Simulation summary

| formula | space group | system | functional | GGA-PBEsol atomic volume [Å³ per atom] | PBEsol formation enthalpy ΔH<sub>f</sub> at 0 K [eV per atom] |
|---|---|---|---|---|---|
| Pt<sub>2</sub>In<sub>3</sub> | P-3m1 | compare: mixture | DFT-PBEsol | 19.81 | -0.489 |